Simulation summary

- Ti6HfAl [P-6m2], +0.5% biaxial strain in the (0001) plane: HSE06 average DOS within approximately ±0.2 eV of the Fermi level 0.575 states/eV per atom, energy difference ΔE with respect to the unstrained lattice 0.704 meV/atom, mean in-plane normal stress in the tension-positive convention 1.222 GPa
- trigonal Hg₂Mg₄S₃Se₃ [P3m1]: PBEsol computed minimum direct energy gap 0.798 eV